Computed values

With PBEsol+D3, we obtain for a sheet of Sb2Te3 in R-3m (3 layers) an ionization potential of 4.48 eV. With DFT-LDA, we obtain for orthorhombic PbSe in Cmcm a theoretical electronic band gap of 0.65 eV. Experimentally, PbSe (phase not stated) has a band gap of 0.27 eV (300 K, direct, at L point). With DFT-LDA, we obtain for the (11-20) surface of trigonal MgCdZn2O4 in P3m1 (6.6 Å film) an ionization potential of 5.81 eV. With r2SCAN meta-GGA, we obtain for tetragonal TlS in I4/mcm a ρ of 7.337 g cm⁻³, an average distance from each atom to its closest neighbor of 2.778 angstrom, a unit-cell edge length a of 7.876 angstrom, a unit-cell edge length c of 6.901 angstrom and a mean separation ⟨d⟩ between sulfur and its 2 closest neighbors of 2.574 angstrom. As measured, it has a density of 7.61 g/cm³ (tetragonal) and a = 7.77, c = 6.79 Å (TlSe type, polycrystal, X-ray diffraction). Calculations on Cu3AsSe4 in I-42m with PBE+D3 yield a mean density of states in a window of roughly ±0.4 eV centred on EF of 0.421 states/eV per atom. With Stillinger-Weber (force field), we obtain for the (100) surface of orthorhombic Hg5Se2Te3 in Imm2 (9.2 Å film) a surface energy σ of 0.45 J m⁻². Calculations on the (110) surface of B1 CaTe (11.1 Å film) with revPBE yield an ionization potential of 4.07 eV. Calculations on the (111) surface of cubic Co3Au in Pm-3m (8.4 Å film) with DFT (PBE) yield a magnetic moment per atom of 1.35 μB/atom.